Compound, Space group, System, Functional, Remark, "Hole-capture cross section of the 0 charge state at room temperature, direct multiphonon process [cm²]", "Hole-capture cross section of the 0 charge state at 150 K, direct multiphonon process [cm²]", "Hole-capture cross section of the 0 charge state at 450 K, direct multiphonon process [cm²]", Direct multiphonon rate coefficient for hole capture at room temperature into the defect with initial charge q = 0 [cm³/s], Activation energy of the hole capture cross section near 300 K for charge state 0 [eV]
zinc-blende InP, F-43m, "Ru on In's site, net spin 0 μB at charge +1 and 1 μB at charge 0", HSE06 + one-dimensional multiphonon theory, "other routes probably dominate; such values missed their lab check badly, and real capture can be far faster", 1.9e-21, 7.8e-24, 7.3e-20, 2.7e-14, 0.23